DFT results

rev-vdW-DF2 gives the Al(CH3)3F adsorbate on Mo(321) (remark: a bond is so stretched that an adsorbate may be little more than its pieces) a shortest Al-Mo distance (adsorbate Al, surface Mo) of 2.63 Å, a shortest C-Mo distance (adsorbate C, surface Mo) of 2.33 Å, a shortest H-Mo distance (adsorbate H, surface Mo) of 2.04 Å, a shortest F-Mo distance (adsorbate F, surface Mo) of 2.19 Å, a C–H bond length in the adsorbate of 1.15 Å and a longest aluminum-carbon bond length in the adsorbate of 2.16 Å.